DFT results

At the DFT-LDA level, Ti6AlSn (space group P-6m2) (1 + 1 superlattice) shows a density of states within about 0.4 eV of the Fermi level of 1.171 states/eV per atom.
At the HSE03 level, Pd2Mo (space group I4/mmm) shows a density of states within about 0.4 eV of the Fermi level of 0.607 states/eV per atom.
According to WC, SnMgSe2 (space group P4/mmm) ((1,1) superlattice) has a density of states within about 0.4 eV of the Fermi level of 0.106 states/eV per atom.
At the r²SCAN level, CuRuAl2 (space group P4/mmm) (1 + 1 superlattice) shows a density of states within about 0.4 eV of the Fermi level of 0.270 states/eV per atom.
At the GGA-PBEsol level, Ti2TaMoGeSi (space group P4mm) (1 + 1 superlattice) shows a density of states within about 0.4 eV of the Fermi level of 0.666 states/eV per atom.
At the HSE level, Fe3MnZr4 (space group P4/mmm) shows a density of states within about 0.4 eV of the Fermi level of 0.238 states/eV per atom.
At the GGA-PBEsol level, BiGd4SbO4 (space group P4/mmm) ((1,1) superlattice) shows a density of states within about 0.4 eV of the Fermi level of 0.150 states/eV per atom, a spin polarisation near the Fermi level of -9.90 % and a largest spin moment on one atom of 6.831 μB.
According to SCAN, Nb2SiC (space group P63/mmc) has a density of states within about 0.4 eV of the Fermi level of 0.350 states/eV per atom.
At the AM05 level, VZn2S4 (space group I-4) shows a density of states within about 0.4 eV of the Fermi level of 0.334 states/eV per atom, a spin polarisation near the Fermi level of 85.26 % and a largest spin moment on one atom of 0.949 μB.
At the r²SCAN level, Nb2ZrN (space group P4/nmm) shows a density of states within about 0.4 eV of the Fermi level of 0.735 states/eV per atom.
According to WC, YAuCd (space group P4/mmm) has a density of states within about 0.4 eV of the Fermi level of 0.464 states/eV per atom.
According to v2-sregTM, NiPtCoSi3 (space group R3m) has a density of states within about 0.4 eV of the Fermi level of 0.480 states/eV per atom.
At the r2SCAN+rVV10 level, NiPdB (space group P4/mbm) (1 + 1 superlattice) shows a density of states within about 0.4 eV of the Fermi level of 0.528 states/eV per atom.
At the vdW-DF-C09 level, ZrHfSiGeSe8 (space group I-4) ((1,1) superlattice) shows a density of states within about 0.4 eV of the Fermi level of 0.262 states/eV per atom.
According to GGA-PBEsol, In4AuAg (space group P4/nbm) ((1,1) superlattice) (remark: doubtful) has a density of states within about 0.4 eV of the Fermi level of 0.348 states/eV per atom.
According to DFT-LDA, NbCo2Ga (space group Fm-3m) has a density of states within about 0.4 eV of the Fermi level of 0.761 states/eV per atom, a spin polarisation near the Fermi level of -4.22 % and a largest spin moment on one atom of 0.812 μB.
According to PBEsol+SOC, PdRuY (space group Imma) has a density of states within about 0.4 eV of the Fermi level of 0.714 states/eV per atom.
At the mTASK level, In2N (space group P63mc) shows a density of states within about 0.4 eV of the Fermi level of 0.200 states/eV per atom.
According to r2SCAN+D3(BJ), TiS2 (space group P63/mmc) has a density of states within about 0.4 eV of the Fermi level of 0.384 states/eV per atom.
At the rev-vdW-DF2 level, WVBC (space group Pmm2) ((2,2) superlattice) shows a density of states within about 0.4 eV of the Fermi level of 0.502 states/eV per atom.
At the DFT-LDA level, Al3Co2Mo (space group P4/mmm) shows a density of states within about 0.4 eV of the Fermi level of 0.696 states/eV per atom.
According to GGA-PBEsol, MnVNbZr (space group Pmma) ((2,2) superlattice) has a density of states within about 0.4 eV of the Fermi level of 1.000 states/eV per atom.
At the GGA-PBEsol level, Lu2La2SiGeO (space group I4mm) ((1,1) superlattice) shows a density of states within about 0.4 eV of the Fermi level of 0.726 states/eV per atom.
According to HSE, BaPt2CuAgAu (space group Cccm) (1 + 1 superlattice) has a density of states within about 0.4 eV of the Fermi level of 0.255 states/eV per atom.
At the optB88-vdW level, LuGe (space group Cmcm) shows a density of states within about 0.4 eV of the Fermi level of 0.465 states/eV per atom.
At the DFT-LDA level, AgFeY2 (space group P4/mmm) shows a density of states within about 0.4 eV of the Fermi level of 0.756 states/eV per atom and a largest spin moment on one atom of 0.000 μB.
At the r²SCAN level, RhIr2Co2 (space group P4/n) ((2,2) superlattice) shows a density of states within about 0.4 eV of the Fermi level of 1.062 states/eV per atom, a spin polarisation near the Fermi level of -20.96 % and a largest spin moment on one atom of 2.022 μB.
At the HISS level, HgCdNd2 (space group P4/mmm) ((1,1) superlattice) (remark: doubtful: the cells may be in different spin or electronic states, so their differences needn't come from the stated change) shows a density of states within about 0.4 eV of the Fermi level of 0.638 states/eV per atom, a spin polarisation near the Fermi level of 16.49 % and a largest spin moment on one atom of 3.322 μB.
According to GGA-PBEsol, Cu5RhMo2 (space group Amm2) has a density of states within about 0.4 eV of the Fermi level of 0.837 states/eV per atom.
According to GGA-PBEsol, YPtNiIn (space group P63mc) has a density of states within about 0.4 eV of the Fermi level of 0.602 states/eV per atom.
According to HSE, RhTa6Sb (space group P-4m2) ((2,2) superlattice) has a density of states within about 0.4 eV of the Fermi level of 0.552 states/eV per atom.
At the GGA-PBEsol level, Al2Co2Ru2NbTa (space group P-4m2) ((2,2) superlattice) shows a density of states within about 0.4 eV of the Fermi level of 0.612 states/eV per atom, a spin polarisation near the Fermi level of 40.68 % and a largest spin moment on one atom of 0.874 μB.